WC predicts that vanadium substituting for tin in Ag2HgSnSe4 (space group Pmn21) (site fraction 1/4) (remark: doubtful: it includes the strain energy of another functional's geometry) has a substitution energy E_sub of -0.19 eV.